Simulation summary

r2SCAN+U gives MgNi9O10 in P-1, no. 2 a formation energy of -1.42 eV per atom.
r2SCAN meta-GGA predicts that Pd6S in P21/c, no. 14 has a formation energy of -0.13 eV per atom.
r2SCAN+rVV10 gives ordered Mg0.75Cd0.25Se in P-43m, no. 215 a formation energy of -1.27 eV per atom.
r2SCAN meta-GGA gives ordered Mg0.25Cd0.25Zn0.5S in I-42m, no. 121 a formation energy of -1.09 eV per atom.
r2SCAN+rVV10 gives SrAg2GeTe4 in I222, no. 23 a formation energy of -0.53 eV per atom.
r2SCAN+rVV10 gives wolframite-type ScNbO4 in P2/c, no. 13 a formation energy of -3.42 eV per atom.
r2SCAN meta-GGA predicts that Mg2InSbO6 in R3, no. 146 has a formation energy of -2.25 eV per atom.
HSE06 hybrid DFT predicts that Cu2TiSe3 in C2/m, no. 12 has a formation energy of -0.79 eV per atom.
r2SCAN meta-GGA gives SmPd2Pt3 in P6/mmm a formation energy of -0.72 eV per atom.
r2SCAN meta-GGA predicts that Ag2CuSbS4 in I-4, no. 82 has a formation energy of -0.23 eV per atom.
r2SCAN+rVV10 gives Hg5Ga2Te8 in I-4m2, no. 119 a formation energy of -0.24 eV per atom.
rev-vdW-DF2 predicts that Nd2SBr2 in R-3m, no. 166 has a formation energy of -1.97 eV per atom.
revTPSS gives Sr2Au3Zn2 in Cmcm, no. 63 a formation energy of -0.47 eV per atom.
r2SCAN meta-GGA gives Sr3In in P63/m a formation energy of -0.33 eV per atom.
r2SCAN meta-GGA gives Ba3Ga2Al3 in P63/mmc, no. 194 a formation energy of -0.42 eV per atom.
r2SCAN meta-GGA gives YCo2B2C in I4/mmm a formation energy of -0.42 eV per atom.